DFT results

When TaNb3Sb4 (space group Pmm2, No. 25) is calculated with PET-MAD-S 1.6 (machine-learned potential), the shear modulus (Hill average) is 50.41 GPa and the Young's modulus (Hill average) is 132.1 GPa.
When CdHgSSe (space group P3m1) is calculated with DFT (LDA), the shear modulus (Hill average) is 13.30 GPa, the Young's modulus (Hill average) is 37.53 GPa, the elastic constant C11 is 88.61 GPa, the elastic constant C12 is 65.32 GPa, the elastic constant C13 is 56.04 GPa and the elastic constant C33 is 98.95 GPa.
When TlI (space group Fm-3m, No. 225) is calculated with DFT (LDA), the shear modulus (Hill average) is 8.73 GPa, the Young's modulus (Hill average) is 23.18 GPa and the Poisson's ratio (Hill average) is 0.327.
When LaBeSbO (space group P4/nmm, No. 129) is calculated with MACE-MPA-0 (machine-learned potential) (remark: doubtful: the cell is unstable against strain in DFT), the shear modulus (Hill average) is 23.19 GPa, the Young's modulus (Hill average) is 63.18 GPa, the elastic constant C11 is 138.9 GPa, the elastic constant C12 is 46.63 GPa, the elastic constant C13 is 55.29 GPa and the elastic constant C33 is 101.6 GPa.
We ran SevenNet-l3i5 (machine-learned potential) on Zr2NO (space group R-3m, No. 166) and found that its shear modulus (Hill average) is 79.80 GPa, its Young's modulus (Hill average) is 214.2 GPa, its elastic constant C11 is 340.4 GPa, its elastic constant C12 is 163.4 GPa, its elastic constant C13 is 179.9 GPa and its elastic constant C33 is 308.9 GPa.
When SC16 GaAs is calculated with PBEsol+D3(BJ), the shear modulus (Hill average) is 45.26 GPa, the Young's modulus (Hill average) is 112.8 GPa, the elastic constant C11 is 131.8 GPa, the elastic constant C12 is 45.31 GPa, the elastic constant C44 is 46.66 GPa and the Poisson's ratio (Hill average) is 0.246. Measurements on GaAs (F-43m) find a shear modulus of 47 GPa (polycrystal, 298 K), a Young's modulus of 117 GPa and a Poisson's ratio of 0.25.
We ran PET-MAD-S 1.6 (machine-learned potential) on CdSn3S4 (space group R-3m, No. 166) and found that its shear modulus (Hill average) is 23.09 GPa, its Young's modulus (Hill average) is 61.44 GPa, its elastic constant C11 is 84.77 GPa, its elastic constant C12 is 46.28 GPa, its elastic constant C13 is 48.64 GPa and its elastic constant C33 is 87.96 GPa.
We ran PET-OMat-S (machine-learned potential) on WCrB8 (space group C2/m, No. 12) and found that its shear modulus (Hill average) is 217.5 GPa, its Young's modulus (Hill average) is 511.2 GPa, its Poisson's ratio (Hill average) is 0.175, its longitudinal speed of sound in a polycrystal is 9.117 km/s, its transverse speed of sound in a polycrystal is 5.722 km/s and its elastic Debye temperature is 935.7 K.
We ran PET-OMat-S (machine-learned potential) on SnSi5C6 (space group P3m1, No. 156) and found that its shear modulus (Hill average) is 155.7 GPa, its Young's modulus (Hill average) is 364.1 GPa, its elastic constant C11 is 397.9 GPa, its elastic constant C12 is 86.60 GPa, its elastic constant C13 is 51.19 GPa and its elastic constant C33 is 476.8 GPa.
We ran PET-OMat-S (machine-learned potential) on BaAg2In (space group R-3m, No. 166) and found that its shear modulus (Hill average) is 12.12 GPa, its Young's modulus (Hill average) is 32.85 GPa, its elastic constant C11 is 69.18 GPa, its elastic constant C12 is 39.93 GPa, its elastic constant C13 is 25.32 GPa and its elastic constant C33 is 41.42 GPa.
We ran PET-OMAD-S (machine-learned potential) on WMoN2 (space group P3m1, No. 156) and found that its shear modulus (Hill average) is 64.07 GPa, its Young's modulus (Hill average) is 178.3 GPa, its elastic constant C11 is 306.9 GPa, its elastic constant C12 is 198.2 GPa, its elastic constant C13 is 256.0 GPa and its elastic constant C33 is 618.5 GPa.
When B1 CdO is calculated with DFT (PBEsol), the shear modulus (Hill average) is 48.47 GPa, the Young's modulus (Hill average) is 131.1 GPa, the elastic constant C11 is 216.1 GPa, the elastic constant C12 is 113.6 GPa, the elastic constant C44 is 46.70 GPa and the Poisson's ratio (Hill average) is 0.352.
When NaAgS (space group Pnma, No. 62) is calculated with DFT (PBE), the shear modulus (Hill average) is 9.45 GPa, the Young's modulus (Hill average) is 24.72 GPa, the Poisson's ratio (Hill average) is 0.308, the longitudinal speed of sound in a polycrystal is 3.031 km/s, the transverse speed of sound in a polycrystal is 1.596 km/s and the elastic Debye temperature is 183.4 K.
We ran Stillinger-Weber (force field) on HgCdSe2 (space group P6_3mc, No. 186) and found that its shear modulus (Hill average) is 24.62 GPa, its Young's modulus (Hill average) is 63.88 GPa, its elastic constant C11 is 87.34 GPa, its elastic constant C12 is 37.03 GPa, its elastic constant C13 is 33.36 GPa and its elastic constant C33 is 91.07 GPa.
When MgZnSn2O6 (space group R3) is calculated with SevenNet-0 (machine-learned potential), the shear modulus (Hill average) is 51.08 GPa, the Young's modulus (Hill average) is 136.9 GPa, the elastic constant C11 is 254.9 GPa, the elastic constant C12 is 124.9 GPa, the elastic constant C13 is 89.04 GPa and the elastic constant C33 is 194.2 GPa.
When LuTeF (space group R-3m, No. 166) is calculated with SevenNet-l3i5 (machine-learned potential), the shear modulus (Hill average) is 21.91 GPa, the Young's modulus (Hill average) is 58.25 GPa, the elastic constant C11 is 94.35 GPa, the elastic constant C12 is 50.18 GPa, the elastic constant C13 is 27.86 GPa and the elastic constant C33 is 111.2 GPa.